Calculations on triclinic C15H13N3O2S in P-1 with r2SCAN+rVV10 yield a valence-band separation Ev1 − Ev2 of 0.21 eV.
Calculations on WO3 in Pm-3m with r²SCAN yield a valence-band separation Ev1 − Ev2 of 0.00 eV.
Calculations on TlCdGeBr5 in C2/c with r2SCAN+rVV10 yield a Tl 6s orbital occupancy per atom of 2.0, an occupied Tl 6s band centre relative to the VBM of -4.00 eV, a Tl 6p orbital occupancy per atom of 0.8, a Cd 4d orbital occupancy per atom of 10, an occupied Cd 4d band centre relative to the VBM of -8.14 eV and a Ge 4s orbital occupancy per atom of 2.0.
With r²SCAN, we obtain for hexagonal Al2AuMg3Y3 in P-62m an Y 4d PDOS at EF (states/eV/Y atom) of 0.68, an Au 5d PDOS at EF (states/eV/Au atom) of 0.031 and an Al 3p PDOS at EF (states/eV/Al atom) of 0.39.